Simulation summary

formula; theory; remark; result
pseudomorphic Ni/Pd(111); rev-vdW-DF2; "the same calculation in r2SCAN+rVV10 missed its lab check on wetting; the program warned about an electronic state"; Eb(1 ML) = (E_slab + N E_atom − EML/slab)/N 4.44 eV
pseudomorphic V/Ta(100); rev-vdW-DF2; "the same calculation in r2SCAN+rVV10 missed its lab check on wetting; the program warned about an electronic state"; Eb(1 ML) = (E_slab + N E_atom − EML/slab)/N 5.52 eV
pseudomorphic Pt/TiN(111) with a clean, Ti-terminated substrate; rev-vdW-DF2; "the same calculation in r2SCAN+rVV10 missed its lab check on wetting; the program warned about an electronic state; the slab's magnetism may be an artefact"; Eb(1 ML) = (E_slab + N E_atom − EML/slab)/N 7.28 eV
pseudomorphic Nb/Mo(100); GGA-PBEsol; "the same calculation in r2SCAN+rVV10 missed its lab check on wetting; the program warned about an electronic state"; Eb(1 ML) = (E_slab + N E_atom − EML/slab)/N 8.19 eV
pseudomorphic V/W(100); rev-vdW-DF2; "the same calculation in r2SCAN+rVV10 missed its lab check on wetting; the program warned about an electronic state"; Eb(1 ML) = (E_slab + N E_atom − EML/slab)/N 6.34 eV
pseudomorphic Co/Ir(100); r²SCAN+rVV10; this method missed its lab check on wetting; "Eb(1 ML) = (E_slab + N E_atom − EML/slab)/N 5.18 eV; ΔE_bury per atom (first ML beneath one substrate layer) 0.37 eV"
pseudomorphic Pt on Al(111); GGA-PBEsol; "the same calculation in r2SCAN+rVV10 missed its lab check on wetting; the program warned about an electronic state"; Eb(1 ML) = (E_slab + N E_atom − EML/slab)/N 7.23 eV
pseudomorphic Co/Ni(110); r²SCAN+rVV10; "this method missed its lab check on wetting; the program warned about an electronic state"; "Eb(1 ML) = (E_slab + N E_atom − EML/slab)/N 4.90 eV; ΔE_bury per atom (first ML beneath one substrate layer) -0.05 eV"
pseudomorphic V/Pt(110); GGA-PBEsol; "the same calculation in r2SCAN+rVV10 missed its lab check on wetting; the program warned about an electronic state"; Eb(1 ML) = (E_slab + N E_atom − EML/slab)/N 6.83 eV
pseudomorphic Pd overlayer on clean ZrN(100); r²SCAN+rVV10; this method missed its lab check on wetting; Eb(1 ML) = (E_slab + N E_atom − EML/slab)/N 3.90 eV
pseudomorphic Pt/W(100); GGA-PBEsol; "the same calculation in r2SCAN+rVV10 missed its lab check on wetting; the program warned about an electronic state"; Eb(1 ML) = (E_slab + N E_atom − EML/slab)/N 7.72 eV
pseudomorphic Ni on bare TiN(111), ending in Ti; rev-vdW-DF2; "the same calculation in r2SCAN+rVV10 missed its lab check on wetting; the program warned about an electronic state; the slab's magnetism may be an artefact"; Eb(1 ML) = (E_slab + N E_atom − EML/slab)/N 5.15 eV
pseudomorphic Ni/Cu(111); rev-vdW-DF2; "the same calculation in r2SCAN+rVV10 missed its lab check on wetting; the program warned about an electronic state"; Eb(1 ML) = (E_slab + N E_atom − EML/slab)/N 4.62 eV
pseudomorphic Pd on W(100); RPBE; the same calculation in r2SCAN+rVV10 missed its lab check on wetting; "Eb(1 ML) = (E_slab + N E_atom − EML/slab)/N 4.31 eV; ΔE_bury per atom (first ML beneath one substrate layer) 2.52 eV"
pseudomorphic Ni on V(100); r²SCAN+rVV10 in VASP; "this method missed its lab check on wetting; the slab's magnetism may be an artefact"; "Eb(1 ML) = (E_slab + N E_atom − EML/slab)/N 5.25 eV; ΔE_bury per atom (first ML beneath one substrate layer) 0.12 eV"
pseudomorphic Pd on Hf(0001); r²SCAN+rVV10; "this method missed its lab check on wetting; the slab's magnetism may be an artefact"; "Eb(1 ML) = (E_slab + N E_atom − EML/slab)/N 5.62 eV; ΔE_bury per atom (first ML beneath one substrate layer) 0.60 eV"
Nb grown pseudomorphically on monolayer MoS2; GGA-PBEsol; "the same calculation in r2SCAN+rVV10 missed its lab check on wetting; the program warned about an electronic state"; Eb(1 ML) = (E_slab + N E_atom − EML/slab)/N 6.20 eV
pseudomorphic Pt on bare Ta-terminated theta-TaN(0001); rev-vdW-DF2; "the same calculation in r2SCAN+rVV10 missed its lab check on wetting; the program warned about an electronic state"; Eb(1 ML) = (E_slab + N E_atom − EML/slab)/N 7.37 eV
pseudomorphic Pt/Zr(0001); GGA-PBEsol; "the same calculation in r2SCAN+rVV10 missed its lab check on wetting; the program warned about an electronic state"; Eb(1 ML) = (E_slab + N E_atom − EML/slab)/N 7.44 eV
pseudomorphic Pd on Nb(100); r²SCAN+rVV10; this method missed its lab check on wetting; "Eb(1 ML) = (E_slab + N E_atom − EML/slab)/N 5.60 eV; ΔE_bury per atom (first ML beneath one substrate layer) 1.30 eV"